## InCr(BO3)2 (R-3), (10-14) surface
r2SCAN+U+rVV10 results
EA (semi-local DFT): 3.53 eV
semilocal ionization energy: 7.07 eV

## Ba2SeO5 (I4mm), (100) surface
DFT-r2SCAN results
remark: a learned potential puts a cut that couldn't be used 0.15 J/m² lower
EA (semi-local DFT): 3.12 eV
semilocal ionization energy: 5.87 eV